First-principles data

As measured, SnSe (Pnma) has a Poisson's ratio of 0.37 (ultrasonic pulse echo). As measured, SnSe (α, Pnma) has a shear modulus of 16 GPa and a Young's modulus of 39 GPa.
Q: What does PET-OMAD-S (machine-learned potential) give for rock-salt SnSe (Fm-3m)?
A: The shear modulus (VRH average) is 22.55 GPa, the Hill-averaged Young's modulus is 59.76 GPa, the elastic modulus C11 is 137.4 GPa, the elastic modulus C12 is 16.62 GPa, the elastic modulus C44 is 9.97 GPa and the Poisson's ratio from the Hill-averaged bulk and shear moduli is 0.325.

Task: estimate the PET-OMat-S (machine-learned potential) result for NbO4Ru (Cmmm, No. 65).
Answer: shear modulus (VRH average) 78.03 GPa, Hill-averaged Young's modulus 208.8 GPa, Poisson's ratio from the Hill-averaged bulk and shear moduli 0.338, polycrystalline P-wave velocity 7.179 km/s, vt (polycrystal) 3.554 km/s and θD from elastic constants 525.3 K